HSE06+D3 predicts that LiYI4 (P-1) has a mean atomic volume of 38.4 Å³ per atom.